With HSE06, we obtain for CsZn4As3 (P4/mmm) a calculated widest gap in the density of states around EF of 0.610 eV and a calculated highest occupied to lowest unoccupied eigenvalue gap of 0.610 eV.